Calculated properties

According to r2SCAN meta-GGA, an O atom (bonded to 2 In and 1 Ga; 3.41 Å from the defect) at an O vacancy holding one H (charge +1; as H on metal; the missing O was bonded to 3 In; nearest metals In at 2.0 Å, In at 2.2 Å, In at 2.3 Å, Ga at 3.2 Å and Zn at 3.6 Å) in amorphous InGaZnO4 of low density (4.75 g/cm³) (remark: such values missed their lab check; a learned potential made the glass) has an electric quadrupole coupling constant C_Q of the O-17 nucleus of 5.44 MHz and an asymmetry parameter of the nuclear quadrupole interaction of 0.61.